First-principles data

r2SCAN gives intermetallic LuZn12 (I4/mmm, no. 139) a wavelength of the reflectance dip of 660 nm and a R_min at the reflectivity dip of 60 %.